DFT results

We ran DFT (r2SCAN) on tetragonal Ti$_{2}$MnIn (P4/mmm) and found that its lattice constant a is 3.073 Å and its lattice constant c is 6.743 Å. When Se$_{S}$ (site 3 of 4) in triclinic MgMo$_{3}$S$_{4}$ (P-1) (substituted fraction x = 1/16) is calculated with DFT (r2SCAN), the substitution energy is 0.40 eV. We ran DFT (r2SCAN) on As$_{Se}$ (site 2 of 3) in monoclinic Cs$_{2}$P$_{2}$MnSe$_{6}$ (P2$_{1}$/c) (8.33% As doping) and found that its net spin moment of the cell is 9 μB and its largest spin moment on one atom is 4.553 μB. We ran N12-SX on the (100) surface of orthorhombic RbKS (Pnma) (12.2 Å thick) and found that its ionization energy is 2.88 eV.